First-principles data

formula; space group; case; theory; remark; surface formation energy [J/m²]; expt.
cobalt nickel germanide CoNiGe2; Pmc21; (010) surface, 11.9 Å slab; DFT-LDA; doubtful: it includes the strain energy of another functional's geometry; 2.15; -
antifluorite Be2B(111); Fm-3m; 15.8 Å slab; GGA-PBE; -; 1.86; -
ordered Ga0.6Al0.4Sb(100); Imm2; 8.7 Å slab; GGA-PBE; doubtful: it includes the strain energy of another functional's geometry; 0.51; -
yttrium scandium aluminum oxide Y2ScAlO6; R-3; (11-20) surface, 10.9 Å slab; MACE-MPA-0 (machine-learned potential); -; 1.04; -
ordered InP0.2As0.8(11-20); R3m; 8.6 Å slab; WC; doubtful: it includes the strain energy of another functional's geometry; 0.56; -
CaGeSi; R3m; (11-20) surface, 11.8 Å film; r²SCAN; -; 1.02; -
Sb2Te3(010); Immm; 6.3 Å slab; GGA-PBEsol; -; 0.24; -
δ′-NbN; P63/mmc; (10-10) surface, 5.2 Å film; GGA-PBE; -; 2.11; -
NiAl intermetallic; R-3m; (10-10) surface, 4.7 Å slab; GGA-PBE; -; 1.38; -
B31 RhGe(001); -; 6.5 Å slab; DFT-LDA; doubtful: it includes the strain energy of another functional's geometry; 1.92; -
yttrium scandium indium nitride YScIn2N4; Cm; (010) surface, 6.6 Å slab; GGA-PBEsol; -; 1.97; -
tantalum oxide Ta2O5; Pmmn; (010) surface, 13.0 Å slab; PET-MAD-S 1.6 (machine-learned potential); -; 0.78; -
rock-salt ZrN; Fm-3m; (001) surface, 6.8 Å film; GGA-PBEsol; -; 1.60; -
rock-salt KCl(110); -; 6.6 Å slab; PET-OMat-S+D3(BJ) (machine-learned potential); -; 0.37; KCl (Fm-3m): surface energy = 0.11 J/m² (298 K)
ordered Ta0.5Nb0.5C(11-20); P-6m2; 7.6 Å slab; GGA-PBE; doubtful: it includes the strain energy of another functional's geometry; 2.62; -
Ni3Sn intermetallic; Pmmn; (100) surface, 4.3 Å slab; GGA-PBE; -; 1.32; -